Mo(NH)Cl$_{2}$(a) + H(a) → Mo(NH)Cl(a) + HCl(a) step on a β-Mo$_{2}$N(001) slab with both Mo and N in the terminating layer; r2SCAN+rVV10//rev-vdW-DF2 (remark: the same calculation in rev-vdW-DF2 missed its lab check; the saddle is only one stage's, and another may be higher; DFT didn't follow the whole path); energy barrier measured from the isolated adsorbed reactants 2.52 eV
amorphous 4:1:1 indium-gallium-zinc oxide, O atom (bonded to 3 In; 2.41 Å from the defect) at interstitial H (charge +1; as a hydroxyl; nearest metals In at 2.3 Å, In at 2.6 Å, Zn at 2.6 Å, In at 2.6 Å and In at 2.8 Å); DFT (r2SCAN) (remark: not checked against measurements; a learned potential made the glass; without the cell's charged background, about 0.2 eV higher per unit of positive charge; with the core hole its sign may differ); initial-state O 1s core-level shift (CLS) from the mean O binding energy in the defect-free film -0.48 eV; O 1s binding energy shift in the initial-state approximation, relative to the same atom without the defect 0.13 eV
heavily doped InAs (F-43m) with 3.7% substitution of In by Zn ([Zn] = 6.6×10²⁰ cm⁻³), without spin-orbit coupling, r2SCAN+rVV10 cell size and shape kept as before doping, periodically spaced neutral dopants; TASK on r2SCAN geometries (remark: the same calculation in HSE06 missed its lab check); BM shift (undoped host, RBA, same hole density p) 0.403 eV; optical effective mass of the undoped host at the same hole concentration in the rigid-band approximation 0.464 mₑ; unscreened ħω_p (undoped host, rigid bands, same hole concentration) 1.40 eV
As1 Ga1, diffusion of interstitial phosphorus, path: the lowest for long-range travel, charge -1; hybrid DFT (HSE06) (remark: the same calculation in r2SCAN missed its lab check); ΔV$_{m}$ (> 0 if the migration barrier rises under compression) 1.4 Å3; biaxial strain sensitivity of the activation energy for migration, (001) plane, tension positive, signed minimum over orientations -36 meV/%; strain derivative of the migration barrier for biaxial strain in the (001) plane (tensile positive), maximum over orientations 50 meV/%; min. dE_m/dε over orientations (uniaxial stress ∥ [110], tensile ε > 0) -38 meV/%; upper limit over orientations of the slope of hopping barrier versus tensile strain, uniaxial loading along [110] 87 meV/%
interstitial H in amorphous InGaZnO4 (cooled at 270 K/ps), 168-atom sample no. 4; hybrid DFT (HSE06) (remark: a learned potential made the glass; not checked against measurements; the RPA puts such levels lower in energy); depth of the (+1/-1) level below the conduction band edge with each charge state at its most stable site and only the hydride counted at -1 -0.74 eV; energy separation E$_{C}$ − E$_{T}$ for the +1/-1 transition between the lowest-energy sites of the two charge states -0.31 eV
P adatom on free-standing monolayer h-BN; dielectric-dependent range-separated hybrid r2SCAN (remark: such values missed their lab check); (0/1+) level relative to the valence band maximum 1.94 eV; ε(+1/0) − E$_{vac}$ -5.90 eV; (1-/0) level relative to the valence band maximum 5.49 eV; ε(0/-1) − E$_{vac}$ -2.35 eV
reaction AlH3(N(CH3)3)* → AlH3* + N(CH3)3* on Al/Ni-terminated NiAl(110) precovered with 12.8 Al per nm², cell cross-section 0.94 nm^2; optB88-vdW//rev-vdW-DF2 (remark: the same calculation in rev-vdW-DF2 missed its lab check on clean surfaces' barriers; only an estimate, as no saddle converged); forward barrier E$_{a}$,fwd, referenced to the adsorbed reactant 0.58 eV; apparent activation energy relative to the gas-phase reactant -0.52 eV
gaseous TeO2(OH)2, name: dihydroxodioxotellurium; ωB97M-V//ωB97X-D3(BJ); energy change on structural relaxation of the cation after vertical ionization -0.70 eV; ΔE$_{relax}$ (anion, neutral geometry → anion geometry) -1.22 eV
decomposition of the HF adsorbate to F and H adatoms on tungsten (110); RPBE//rev-vdW-DF2 (remark: not checked against measurements); reaction energy with each species adsorbed separately -1.44 eV
a (001) superlattice of rutile TiO2 and ZrO2, 1 and 1 cation planes in turn, stress-free, space group Cmc21, the ideal rutile cell's axes a ≤ b; PBEsol on r2SCAN+rVV10 geometries (remark: this method missed its lab check); electronic contribution to the permittivity along a 5.78; ion-clamped dielectric constant along b 5.78; ε$_{∞}$ (E ∥ c) 6.11
elementary step C$_{2}$H$_{4}$* → CH$_{2}$CH* + H* on CH$_{3}$C-covered Rh(111) with 6.0 preadsorbed CH$_{3}$C per nm², cell cross-section 1.01 nm^2; harmonic transition-state theory on r2SCAN+rVV10//rev-vdW-DF2 (remark: the same calculation in rev-vdW-DF2 missed its lab check on clean surfaces' barriers; the slab's lower magnetic state isn't used); log10 k$_{f}$(200 °C) in s⁻¹ 7.7; log10 k$_{f}$(300 °C) in s⁻¹ 8.6; log10 k$_{f}$(400 °C) in s⁻¹ 9.2; log10 k$_{b}$ (s⁻¹ per site, unit coverages) at 300 °C 6.6
TiP-type ZrP, cell and coordinates from the r²SCAN meta-GGA; DFT (PBEsol); average Fermi velocity 5.06 ×10⁵ m/s
baddeleyite-type HfO$_{2}$, interstitial hydrogen complexed with interstitial fluorine, charge -1, spin 1/2, about C1 symmetry, nucleus: Hf with 7 O at 2.04 to 2.25 Å, 3.52 Å from the atom with the most spin; r2SCAN on HSE06 geometries (remark: this charge is never the stable one); spin-up minus spin-down electron count in the atom's Voronoi cell 0.015 electrons
isolated system of one neutral manganese atom and one neutral xenon atom, lowest-lying state found, measured from the free-atom dissociation limit; scalar-relativistic CCSD(T) (remark: not checked against measurements); interaction potential at an internuclear distance of 0.45 Å 2892.1 eV; interaction potential at an internuclear distance of 0.5 Å 2085.2 eV; interaction potential at an internuclear distance of 0.6 Å 1127.6 eV; interaction potential at an internuclear distance of 0.7 Å 662.6 eV; interaction potential at an internuclear distance of 0.8 Å 415.8 eV; interaction potential at an internuclear distance of 0.9 Å 269.2 eV
lone cobalt (Co) atom on free-standing pristine graphene, lattice stretched 2% in both in-plane directions; r2SCAN+rVV10 (remark: this method missed its lab check); binding energy at the most stable site, relative to the free atom (positive = bound) 0.98 eV; relative energy of the permeation transition state (reference: isolated atom) 5.65 eV; energy change on moving one Co atom from the bulk to its most stable site 3.92 eV; transition-state energy for passing through the sheet, relative to bulk Co 10.54 eV
CH$_{3}$C(O)$_{2}$CHC(CH$_{3}$)O* + O* → CH$_{3}$C(O)$_{2}$CHC(CH$_{2}$)O* + OH* on Mo(111); r2SCAN+rVV10//rev-vdW-DF2 (remark: not checked against measurements); reaction energy with each species adsorbed separately 0.23 eV
Ga1 N1, interstitial hydrogen complexed with silicon incorporated on the gallium sublattice, lowest-energy structure taken separately for each charge; DD-r2SCAN (remark: the pair may not be bound; not checked against measurements); P$_{min}$ (q = +2, E$_{F}$ at VBM), lowest principal value of the elastic dipole tensor P$_{ij}$ (P > 0 for expansion) 1.0 eV; intermediate principal double-force moment of the defect (elastic dipole, positive = expansive), charge +2, Fermi level at the top of the valence band 3.6 eV; P$_{1}$ in the +2 charge state for E$_{F}$ = E$_{v}$ (elastic dipole principal values ordered P$_{1}$ ≥ P$_{2}$ ≥ P$_{3}$, positive for dilatation of the crystal) 5.6 eV
Al7 N8 Sc1 in Cm, monoclinic, arsenic incorporated on the nitrogen sublattice, chemically ordered alloy, 2a site, 4 Al neighbors, mean bond length 1.94 Å, elemental reservoirs; rev-vdW-DF2 with HSE06 band edges (remark: not checked against measurements); formation energy ΔE$_{f}$ with the Fermi level at the center of the bandgap 4.24 eV; ground-state defect charge for E$_{F}$ − E$_{V}$ = E$_{g}$/2 0.00 e
isolated system of one neutral iridium atom and one neutral thallium atom, lowest-lying state found, measured from the free-atom dissociation limit; scalar-relativistic CCSD(T) (remark: not checked against measurements; lacks spin-orbit coupling, which matters here); interaction potential at an internuclear distance of 2.4 Å -2.118 eV
amorphous 1:3:6 indium-gallium-zinc oxide, H atom (neighbours Zn at 1.74 Å (which has 3 O), Zn at 1.75 Å (3 O); nearest O at 2.42 and 2.45 Å) with the most spin in its sphere at interstitial H (charge 0; as H on metal; nearest metals Zn at 1.7 Å, Zn at 1.7 Å, Ga at 2.8 Å, Zn at 2.8 Å and Zn at 3.1 Å); HSE06 on r2SCAN geometries (remark: a learned potential made the glass; the structure isn't a minimum in HSE06; this form is never the stable one in HSE06); A$_{iso}$(¹H) 800 MHz; ¹H A-tensor principal value (smallest by absolute value) 797 MHz; intermediate-magnitude principal value of the ¹H hyperfine tensor 799 MHz; ¹H A-tensor principal value (largest by absolute value) 804 MHz
Mo(cyclo[CCHCHCHCHCH]) adsorbed on Si-terminated Mo3Si(110); RPBE//rev-vdW-DF2 (remark: the same calculation in rev-vdW-DF2 missed its lab check); ΔE$_{f}$ (vs. Mo(s), CH$_{4}$(g), H$_{2}$(g)) 7.54 eV
amorphous InZnO_x (In/Zn = 1/3), In atom (bonded to 5 O; 3.36 Å from the defect) at an O vacancy holding two H (charge 0; as two H on metals; the missing O was bonded to 1 In and 3 Zn; nearest metals Zn at 1.9 Å, Zn at 2.1 Å, Zn at 2.2 Å, In at 2.3 Å and Zn at 3.0 Å); HSE06 on r2SCAN geometries (remark: such values missed their lab check, which had only other elements; a learned potential made the glass); C_Q (e²qQ/h) of ¹¹⁵In 146 MHz
O1 Zn1, arsenic incorporated on the oxygen sublattice; r2SCAN with HSE06 band edges (remark: a further charge may be stable; this method missed its lab check); most positive thermodynamically stable charge state 3 e; lowest thermodynamically stable charge state -1 e
aqueous oxidation of the Si-B bond of Si(OH)3-BH3⁻ (a cluster model of boron-doped silicon) by H2O2, concerted oxidation with 3 additional explicit waters, etchant concentration 1 mol L⁻¹; r2SCAN-D4/SMD//B3LYP-D4 (remark: this method missed its lab check); complexation free energy at 25 °C (reactant complex minus separated reactants) 9.0 kJ mol⁻¹; Gibbs energy of the transition state relative to the separated reactants (Si-O forms, B-O forms, Si-B breaks, O-O breaks and H transfer, 25 °C) 71.6 kJ/mol; Gibbs free energy of the product complex relative to the separated reactants at 25 °C -481.3 kJ mol⁻¹